Simulation summary

WOSCl6 (C2) by r²SCAN → formation energy per atom -0.98 eV atom⁻¹
monoclinic AcCsGeTe4 (P21, no. 4) by a switching path (energies and Berry phases in r²SCAN+rVV10) → intrinsic coercive electric field Ec 5.1 MV/cm